At the r2SCAN level, an In atom (bonded to 6 O; 3.89 Å from the defect) at interstitial H (charge -1; as H on metal; nearest metals In at 1.8 Å, In at 2.0 Å, In at 2.8 Å, In at 3.0 Å and In at 3.4 Å) in a-In–Ga–Zn–O with cation ratio In:Ga:Zn = 3:1:2 (remark: such values missed their lab check, which had only other elements; a learned potential made the glass; usually not the lowest form at this charge; includes a lasting rearrangement of the glass) shows a ¹¹⁵In nuclear quadrupole coupling constant (C_Q) of 182 MHz and an EFG tensor asymmetry of 0.80.

At the harmonic transition-state theory on r2SCAN+rVV10//rev-vdW-DF2 level, the elementary step cyclo[CH(SiCl<sub>2</sub>)CHCHCHCH]* → cyclo[CH(SiCl)CHCHCHCH]* + Cl* on the Co/Si-terminated CoSi<sub>2</sub>(110) surface (remark: the same calculation in rev-vdW-DF2 missed its lab check on barriers) shows a log10(k<sub>f</sub>/s⁻¹) at 200 °C of 8.8, a log10(k<sub>f</sub>/s⁻¹) at 300 °C of 9.7, a log10(k<sub>f</sub>/s⁻¹) at 400 °C of 10.2 and a log10 of the reverse rate constant in s⁻¹ at 300 °C, per site at unit coverages of 11.0.

At the transition-state theory on rev-vdW-DF2//r2SCAN+rVV10 level, the reaction Et* → CH2=CH2* + H* (ligand's decomposition on a metal; following C2H6 → Et* + H) on clean Mo(110) (slab model with a 1.12 nm² lateral cell) shows a log10 k (k in s⁻¹) at 100 °C of 10.6, a log10 k (k in s⁻¹) at 200 °C of 11.1, a log10 k (k in s⁻¹) at 300 °C of 11.5 and a log10 k (k in s⁻¹) at 400 °C of 11.8.

According to HSE06 on r2SCAN+rVV10 geometries, wurtzite GaN with Mg on 25% of the cation sites and Si on 25% of the cation sites (stress-free, one quasi-random Ga24Mg12Si12N48 cell, uniform polarization reversal through the layered hexagonal structure) (remark: not checked against measurements) has a ferroelectric switching barrier of 410.3 meV per formula unit.

At the B2GP-PLYP-D3(BJ)//ωB97X-D3(BJ) level, the gas-phase dissociative ionization e⁻ + SiBrI2 → SiI2 + Br⁺ + 2 e⁻ (remark: not checked against measurements) shows a 0 K thermochemical threshold energy of 13.98 eV.

At the r2SCAN level, a Ga atom (bonded to 4 O; 3.76 Å from the defect) at an O vacancy holding two H (charge 0; as two H on metals; the missing O was bonded to 1 Ga and 2 Zn; nearest metals Zn at 1.5 Å, Zn at 2.7 Å, Zn at 2.8 Å, Zn at 3.5 Å and Ga at 3.5 Å) in amorphous InGaZnO<sub>4</sub> (a-InGaZnO<sub>4</sub>) (remark: not checked against measurements; a learned potential made the glass; the structure isn't a minimum in HSE06; includes a lasting rearrangement of the glass; with the core hole its sign may differ) shows an initial-state gallium 1s core-electron binding energy minus its mean value in the film without defects of 0.02 eV and an initial-state Ga 1s core-level binding energy shift relative to the same atom in the defect-free structure of -0.23 eV.

According to transition-state theory on HSE06-D3(BJ)//r2SCAN+rVV10, the reaction GeH3C4H9(g) → GeH2C4H9* + H* (dissociative adsorption) at the two atoms of one dimer (bare Si and bare Si) on clean Si(001)-(2×1) surface (slab model with a 2.36 nm² lateral cell) (remark: r2SCAN+rVV10 missed its lab check on barriers) has a log10[k(400 °C)/s⁻¹], starting from the adsorbed state of 9.9, a log10[k(600 °C)/s⁻¹], starting from the adsorbed state of 10.5, a log10[k(800 °C)/s⁻¹], starting from the adsorbed state of 10.8 and a log10[k(1000 °C)/s⁻¹], starting from the adsorbed state of 11.0.

At the r2SCAN level, germanium in #227 (sheared along [1-10] on (111), cell otherwise free to relax) shows a shear modulus G at small strain of 46 GPa.

At the r2SCAN on r2SCAN+rVV10 geometries level, one He atom in hydrogenated amorphous silicon carbide (SiC:H) with 42% H (modelled as Si40C44H60) (at one cell's lowest site, centred 2.42 Å from the nearest atom of the undisturbed glass, closest contact He to H 2.44 Å) (remark: not checked against measurements; the glass is a bond-switching model) shows an incorporation energy relative to the isolated gas species (negative if bound) of 0.04 eV.

According to r2SCAN, 3C-SiC:Te (F-43m, [Te] = 3.0×10²¹ cm⁻³, 6.25% of C sites) (periodically repeated neutral dopants, lattice constants fixed at the undoped r2SCAN values, no SOC) (remark: not checked against measurements) has a spectral weight of the unfolded band at the Fermi surface of 68 %, a Te-projected weight of the band at E<sub>F</sub> of 7.6 % and a fraction of the band on the replaced host atom prior to doping, at the Fermi surface of 1.3 %.

According to r2SCAN, interstitial N in Ru in P63/mmc (most stable site, N next to 6 Ru, N taken from N2 gas) (remark: this method missed its lab check on heats of solution) has a heat of solution without zero-point correction of 1.83 eV and an E<sub>sol</sub> (with ZPE) of 1.84 eV.

At the BEEF-vdW on rescaled rev-vdW-DF2 geometries level, the Si-terminated tetragonal MoSi<sub>2</sub>(112) surface with one Si atom at 0.5 Å depth replaced by Ti (structural relaxation displaces titanium from the site) (remark: the same calculation in rev-vdW-DF2 missed its lab check on pure metals) shows a substitution energy E<sub>sub</sub> (Ti on the Si site, elemental solid reference states) of 0.09 eV and an E<sub>segr</sub> from a like site at 4.4 Å depth to this site (negative if exothermic) of -0.53 eV.